Computed values

In3NPAs (P3m1) (+3% biaxial strain in the (0001) plane) was studied in PET-OMAD-S (machine-learned potential), where its volume equals 23.7 Å3/atom. Sc2InYN4 (P4/mmm) was studied in DFT (PBEsol), where its volume equals 12.4 Å3/atom. Within PW91, YbTlSSe (R3m) is found to have a density of states N(E) averaged over approximately EF ± 0.2 eV of 1.818 states/eV per atom and a mean magnitude of the group velocity on the Fermi surface of 1.063 10⁵ m/s. Within DFT (PBE), Pb2TiNbO6 (P4/mmm) is found to have a ρ of 8.262 g/cc, an average nearest-neighbor distance of 2.157 Å, a unit-cell edge length a of 4.030 Å, a c of 8.057 Å and an average nearest-neighbor distance at the 6-coordinate Ti site of 2.011 Å.